| Formula | Space group | Case | Theory | Remark | Result |
|---|---|---|---|---|---|
| LuAuIn | P-62m | (10-10) surface, 20.0 Å film | vdW-DF2 | - | density of states within about 0.2 eV of the Fermi level 0.475 states/eV per atom |
| monoclinic W2ReS6 | #8 | atomically thin sheet, 2 monolayers | LDA | - | density of states within about 0.2 eV of the Fermi level 0.539 states/eV per atom |
| rhombohedral Fe4Co3(0001) | #166 | film thickness 5.7 Å | PBEsol | - | density of states within about 0.2 eV of the Fermi level 0.519 states/eV per atom; largest spin moment on one atom 3.018 μB |
| tetragonal MgTi2Pt2(101) | #127 | film thickness 9.6 Å | r²SCAN+SOC | doubtful: the cells may differ in a second way, such as a distortion that only some of them made, so their differences needn't come from the stated change | density of states within about 0.2 eV of the Fermi level 0.804 states/eV per atom |
| monoclinic CoRuP2(001) | #11 | film thickness 5.8 Å | optPBE-vdW | doubtful | density of states within about 0.2 eV of the Fermi level 0.789 states/eV per atom |
| tetragonal Ti3IrCo2 | #123 | - | HSE12 | - | density of states within about 0.2 eV of the Fermi level 0.333 states/eV per atom; spin polarisation near the Fermi level 57.72 %; largest spin moment on one atom 1.820 μB |
| orthorhombic FrNa2Bi | #59 | - | r²SCAN+D3(BJ)-ATM+SOC | - | density of states within about 0.2 eV of the Fermi level 0.138 states/eV per atom |
| Mg6RhBi2 | P-62m | - | optB88-vdW | doubtful | density of states within about 0.2 eV of the Fermi level 0.291 states/eV per atom |
| CuAl2-type Ta2Ni(100) | - | film thickness 12.3 Å | HSE06 | - | density of states within about 0.2 eV of the Fermi level 0.711 states/eV per atom |
| tetragonal LaZnSi(110) | #109 | film thickness 7.5 Å | PBEsol | - | density of states within about 0.2 eV of the Fermi level 0.631 states/eV per atom |
| tetragonal SrAg2GaSi | #107 | - | HISS | - | density of states within about 0.2 eV of the Fermi level 0.294 states/eV per atom |
| Y3CuAl5 | - | (10-10) thin film, around 12 Å in thickness, indices relative to the ordered structure's axes, outermost Y exchanged for Tb | PBEsol | - | density of states within about 0.2 eV of the Fermi level 1.266 states/eV per atom; spin polarisation near the Fermi level -63.27 %; largest spin moment on one atom 5.804 μB |